Computed values

We ran DFT-PBEsol on a (11-20) slab of Ta2W3 [R-3m] (9.0 Å thick layer) and found that its work function is 4.8 eV.
When YCu3Al2 [P6/mmm] is calculated with DFT (LDA), the density of states within about 0.4 eV of the Fermi level is 0.468 states/eV per atom.
When a (1 1 0) slab of Lu2Zr2O7 [C2/m] (10.9 Å thick layer) is calculated with DFT-PBEsol, the ionization potential is 6.6 eV.
When a neutral Si vacancy (next to 2 Si, 2 Ti and 2 V) in TiTa2VSi8 [C2] (36-atom cell) is calculated with hybrid DFT (HSE06), the density of states within about 0.4 eV of the Fermi level is 0.296 states/eV per atom.
When a (11-20) slab of Hf4AuZnC2 [P-6m2] (8.1 Å thick layer) is calculated with DFT-PBEsol, the density of states within about 0.2 eV of the Fermi level is 0.614 states/eV per atom.
We ran TASK on a (1 1 0) slab of ZrPbO4 [I41md] (4.9 Å thick layer) and found that its theoretical band gap is 2.3 eV.
We ran DFT (r2SCAN) on V4Co4Ni [I4/mmm] and found that its formation energy is 0.0 eV/atom.
When In3Ga2N2Sb3 [C2] is calculated with SevenNet-l3i5+D3(BJ) (machine-learned potential), the formation energy is 0.1 eV/atom.